DFT results

Sn$_{2}$YLa (#123) by PBEsol (remark: doubtful) → mean Fermi velocity 2.896 10⁵ m/s
RuLiZn2 (P4/mmm) by r²SCAN (remark: doubtful) → mean Fermi velocity 5.300 10⁵ m/s
Ti$_{3}$Te (#221) by HISS (remark: doubtful) → mean Fermi velocity 3.171 10⁵ m/s
NiRuY$_{2}$ (#123) by HSE06 (remark: doubtful) → mean Fermi velocity 5.403 10⁵ m/s
SnGa$_{2}$In (#225) by WC → mean Fermi velocity 13.02 10⁵ m/s
Sc2AgGa (Fm-3m) by MS2 → mean Fermi velocity 3.457 10⁵ m/s
Cu$_{2}$TaTi (#187) by r²SCAN (remark: doubtful) → mean Fermi velocity 2.587 10⁵ m/s
PtW (#51) by WC → mean Fermi velocity 3.973 10⁵ m/s
IrAl3 (P-3m1) by vdW-DF-cx (remark: doubtful) → mean Fermi velocity 5.662 10⁵ m/s
PdZr (#129) by r2SCAN+SOC (remark: doubtful) → mean Fermi velocity 2.951 10⁵ m/s
GaCuW$_{2}$ (#47) by HSE06 (remark: doubtful) → mean Fermi velocity 6.399 10⁵ m/s
GaAgCa$_{2}$ (#123) by HSEsol (remark: doubtful) → mean Fermi velocity 6.333 10⁵ m/s